SnTe (space group I41md) by DFT-HSE06 -> computed bandgap 0.00 eV; vs measured: SnTe (Fm-3m): band gap = 0.18 eV
Ba₂Ru₃O₈ (space group C2/m, no. 12), (001) biaxial strain, ε = -3.6% by DFT (LDA) -> computed bandgap 0.00 eV
ZrW2PtS8 (space group P3m1) by r2SCAN+rVV10 -> computed bandgap 0.00 eV
Cd₂SnSe₃ (space group P3̄m1, no. 164) by DFT-r2SCAN -> computed bandgap 0.00 eV